Calculated properties

Calculations on Ta5MoC3N3 (space group P3m1) with PBEsol yield an average DOS within approximately ±0.4 eV of the Fermi level of 0.345 states/eV per atom.

Calculations on HfZr3N4 (space group C2/m) (+2.4% uniaxial strain along [100], other dimensions held) with r2SCAN yield an average DOS within approximately ±0.4 eV of the Fermi level of 0.316 states/eV per atom.

With PBE+D3, we obtain for As (space group Cmce) an average DOS within approximately ±0.4 eV of the Fermi level of 0.092 states/eV per atom.

With PBEsol, we obtain for Mg14CuMnO16 (space group P4/mmm, no. 123) (remark: doubtful) an average DOS within approximately ±0.4 eV of the Fermi level of 0.105 states/eV per atom and a DOS spin polarization near EF of 58.98 %.

Calculations on NbSeTe (space group P6_3mc, no. 186) with r2SCAN+rVV10 (remark: doubtful) yield an average DOS within approximately ±0.4 eV of the Fermi level of 0.718 states/eV per atom.

With LDA, we obtain for SiC (space group Cc, no. 9) an average DOS within approximately ±0.4 eV of the Fermi level of 0.037 states/eV per atom.

Calculations on CaMg4Zr (space group P-6m2, no. 187) with PBE yield an average DOS within approximately ±0.4 eV of the Fermi level of 0.983 states/eV per atom.

Calculations on AlP2N3 (space group P3m1, no. 156) (using the AlB2N3 cell parameters) with LDA yield an average DOS within approximately ±0.4 eV of the Fermi level of 0.153 states/eV per atom.

With PBEsol, we obtain for WMoN2 (space group Cm, no. 8) an average DOS within approximately ±0.4 eV of the Fermi level of 0.394 states/eV per atom.

With r2SCAN+D3(BJ), we obtain for W2SeTe3 (space group Pm, no. 6) ([010] axis strained uniaxially by +3%) an average DOS within approximately ±0.4 eV of the Fermi level of 0.231 states/eV per atom, a strain energy of 8.111 meV per atom and a uniaxial stress (+ tensile, − compressive) of 3.440 GPa.

Calculations on FeCoB (space group Amm2, no. 38) ([100] axis strained uniaxially by -3%) with PBE yield an average DOS within approximately ±0.4 eV of the Fermi level of 0.880 states/eV per atom, a DOS spin polarization near EF of -34.69 %, a max. atomic spin moment ms of 2.021 Bohr magnetons, a strain energy of 7.645 meV per atom and a uniaxial stress (+ tensile, − compressive) of -9.812 GPa.

Calculations on Ti2NbCN2 (space group Amm2) (+1% biaxial strain in the (100) plane, other dimensions held) with PBE yield an average DOS within approximately ±0.4 eV of the Fermi level of 0.395 states/eV per atom.

With r2SCAN, we obtain for In6PAs3Sb2 (space group P3m1, no. 156) ((0001) plane strained biaxially by -1.2%) an average DOS within approximately ±0.4 eV of the Fermi level of 0.396 states/eV per atom, a strain energy of 2.101 meV per atom and an average in-plane stress (tensile positive) of -1.277 GPa.

With PBEsol, we obtain for TiCo6Ge6 (space group P6/mmm, no. 191) ((11-20) plane strained biaxially by -3.6%) an average DOS within approximately ±0.4 eV of the Fermi level of 0.735 states/eV per atom and an average in-plane stress (tensile positive) of -17.91 GPa.

Calculations on Pb3Ge5 (space group Pm, no. 6) with rev-vdW-DF2 yield an average DOS within approximately ±0.4 eV of the Fermi level of 0.207 states/eV per atom.

Measurements on MnS2 (Pa-3) find an ordered moment of 5 μB (for Mn, 4.2 K). Calculations on MnS2 (space group Fd-3m, no. 227) with PBE yield an average DOS within approximately ±0.4 eV of the Fermi level of 0.351 states/eV per atom, a DOS spin polarization near EF of -12.45 % and a max. atomic spin moment ms of 2.754 Bohr magnetons.